Simulation summary

[DFT-LDA] Mg2C3 (Pnnm): computed energy gap = 1.59 eV
[DFT (PBEsol)] KLiZnTe2 (I-4m2): computed energy gap = 1.51 eV